| Crystal | Symmetry | System | Theory | Electron affinity [eV] |
|---|---|---|---|---|
| monoclinic BaC2 (barium carbide) | No. 15 | (010) surface, slab thickness = 4.7 Å | r²SCAN | 1.12 |